## a-InGaZnO<sub>4</sub> (cooling rate 3 K/ps), Zn atom (neighbours O at 2.00, 2.01, 2.07, 2.11 and 2.12 Å; nearest metal Zn at 3.08 Å), no defects, quench #1
LAK ΔSCF on r2SCAN geometries results
remark: not checked against measurements; a learned potential made the glass
core-level Zn 2p binding-energy shift (relative to its element's mean in the defect-free film): -0.12 eV